DFT results

At the HSE06+D3 level, C$_7$H$_6$ClN$_3$O$_4$S$_2$ in #1 (+0.5% (001) biaxial strain) (remark: doubtful) shows an average electron effective mass of 4.70 mₑ.
According to PBEsol, MgCdZnSe$_2$S in #1 (P1 chemical order, 56% hetero-pairs) has an average electron effective mass of 0.13 mₑ.
At the PBEsol level, Pb2Mg2SeTe3 in P-4m2 shows an average electron effective mass of 0.68 mₑ.
According to r²SCAN, Cd3Mg3S2Se4 in P3m1 has an average electron effective mass of 0.19 mₑ.
According to r2SCAN+D3(BJ)-ATM, C20H14N2 in P-1 (at 1 GPa) has an average electron effective mass of 2.61 mₑ.
At the LDA level, palmierite-type strontium orthovanadate (-1% (10-10) biaxial strain) (remark: doubtful) shows an average electron effective mass of 1.80 mₑ.
According to mBEEF, scheelite-type barium tungsten oxide (shear strain of +2.25% between the [001] and [110] directions) (remark: doubtful) has an average electron effective mass of 3.00 mₑ.
According to SCAN+rVV10, C22H32S4 in P-1 has an average electron effective mass of 2.35 mₑ.